Within AM05, a neutral V<sub>Br</sub> center in a sheet of YFBr<sub>2</sub> (36-atom simulation cell) (remark: doubtful) is found to have an E<sub>vac</sub> − E<sub>CBM</sub> of 3.42 eV.

Within HSE06+D3(BJ), an isolated sheet of Fe<sub>3</sub>GeTe<sub>2</sub> (iron germanium telluride) (P6<sub>3</sub>/mmc) (2L) (remark: doubtful: the cells may be in different spin or electronic states, so their differences needn't come from the stated change) is found to have an electron work function of 4.65 eV.

Within LDA, PtIn2 (Fm-3m) is found to have a D(E) averaged from about 0.4 eV below to about 0.4 eV above E<sub>F</sub> of 0.369 states/eV per atom.

A Co<sub>Cu</sub> center in Cu<sub>2</sub>La<sub>2</sub>O<sub>5</sub> (Pbam) (1 out of 8) was studied in GGA-PBEsol, where its D(E) averaged from about 0.4 eV below to about 0.4 eV above E<sub>F</sub> equals 0.309 states/eV per atom, its DOS spin polarization near E<sub>F</sub> equals -22.78 %, its total magnetization of the cell equals 0.865 μB and its largest atomic spin magnetic moment equals 0.742 μB.

The (010) surface of PtSbSe (Pmn21) (10.3 Å film) was studied in r2SCAN+D3(BJ), where its surface formation energy equals 1.54 J/m².

The (110) surface of Hf2C (Fd-3m) (8.1 Å film) was studied in MS-PBEl, where its D(E) averaged from about 0.2 eV below to about 0.2 eV above E<sub>F</sub> equals 0.899 states/eV per atom.

The (010) face of AlGa<sub>3</sub>BAs<sub>5</sub> (Cm) (3.9 Å thick) was studied in r2SCAN+D3(BJ), where its surface formation energy equals 0.70 J/m².

Within r²SCAN, a neutral V<sub>Ge</sub> center (next to 3 Ca and 6 Mg) in MgCaGe (P31m) (27-atom simulation cell) (remark: doubtful: the moment doesn't fit the electron count, so bands are partly filled on this k-mesh) is found to have a theoretical energy of the lowest unoccupied state relative to the highest occupied state of 0.000 eV.

Within r²SCAN, a Co<sub>Cu</sub> center (next to 8 Cu and 4 Pt) in Cu<sub>5</sub>AuPt<sub>2</sub> (I4/mmm) (1 out of 20) is found to have a total magnetization of the cell of 2.246 μB and a largest atomic spin magnetic moment of 2.123 μB.

Within GGA-PBEsol, La substituting for Np in NpNi2 (C2/m) (1 in 12) is found to have a lattice parameter a of 8.472 Å, a b-axis length of 4.892 Å, a cell parameter along the c axis of 4.937 Å, a mean distance between the dopant and its 16 nearest neighbours of 2.963 Å and a change in cell volume per atom of 1.222 %.

The (001) surface of Mg2GeO4 (Fddd) (8.1 Å film) was studied in HSE06, where its theoretical energy gap equals 4.52 eV. As measured, Mg2GeO4 (spinel, Fd-3m) has an optical gap of 5.1 eV (film, spectroscopic ellipsometry).

A sheet of AuCoF6 was studied in HSE06, where its ionization potential equals 10.33 eV.

A neutral V<sub>Ti</sub> center in Zn<sub>9</sub>Ti<sub>2</sub>La (C2/m) (36-atom simulation cell) was studied in HISS, where its D(E) averaged from about 0.4 eV below to about 0.4 eV above E<sub>F</sub> equals 0.300 states/eV per atom, its DOS spin polarization near E<sub>F</sub> equals -5.32 %, its total magnetization of the cell equals 7.777 μB and its largest atomic spin magnetic moment equals 1.336 μB.

The (100) face of NbScSi (I4/mmm) (3.8 Å thick) was studied in GGA-PBEsol (remark: doubtful), where its D(E) averaged from about 0.2 eV below to about 0.2 eV above E<sub>F</sub> equals 1.536 states/eV per atom.

The (10-10) face of AlGa<sub>2</sub>As<sub>3</sub> (P31m) (18.0 Å thick) was studied in GGA-PBEsol, where its ionization potential equals 5.01 eV.

Within HSE06, the (001) face of GaIrSc (Pnma) (15.0 Å thick) is found to have an electron work function of 4.44 eV.

Within GGA-PBEsol, a Cl<sub>S</sub> center (next to 4 Mg) in Cd<sub>3</sub>Mg<sub>3</sub>S<sub>2</sub>Se<sub>4</sub> (P3m1) (1 out of 8) (remark: doubtful: the moment doesn't fit the electron count, so bands are partly filled on this k-mesh) is found to have a total magnetization of the cell of 0.596 μB and a largest atomic spin magnetic moment of 0.018 μB.

A neutral V<sub>O</sub> center in RuLaK<sub>2</sub>O<sub>6</sub> (Fm-3m) (30-atom cell, chemical potentials of the pure elements) was studied in r²SCAN, where its defect formation energy equals 0.90 eV.

Within HSE12s, the (11-20) face of CuPd<sub>2</sub>Mg<sub>6</sub> (P-3m1) (9.1 Å thick) (remark: doubtful: it includes the strain energy of another functional's geometry) is found to have a surface formation energy of 0.86 J/m².

A neutral C interstitial in Hf5Nb3CN7 (Pm) (32-atom cell) was studied in r²SCAN, where its max. displacement of host atoms equals 0.598 Å.

Within r²SCAN, a Sb<sub>Co</sub> center in D019 Co<sub>3</sub>W (P6<sub>3</sub>/mmc) (1 out of 18) is found to have a substitutional energy of 1.68 eV.

NbTaO<sub>5</sub> (Pmc2<sub>1</sub>) was studied in r²SCAN (remark: doubtful), where its harmonic average of the effective mass of holes over crystal directions equals 4.590 m0.

Within r²SCAN, a neutral I<sub>Ge</sub> center in KGeO<sub>6</sub>I (P312) (54-atom simulation cell) (remark: doubtful: the moment doesn't fit the electron count, so bands are partly filled on this k-mesh) is found to have a theoretical width of the largest electronic gap close to E<sub>F</sub> of 1.956 eV and a theoretical energy of the lowest unoccupied state relative to the highest occupied state of 0.000 eV.

Ag<sub>6</sub>Pd<sub>2</sub>Pt (C2/m) was studied in PET-OMat-S (machine-learned potential), where its VRH shear modulus G equals 36.41 GPa, its VRH Young's modulus equals 98.99 GPa, its ν<sub>H</sub> equals 0.359, its isotropic aggregate V<sub>P</sub> equals 3.789 km s⁻¹, its shear sound speed (polycrystalline) equals 1.776 km s⁻¹ and its Debye characteristic temperature from elastic data equals 232.1 K.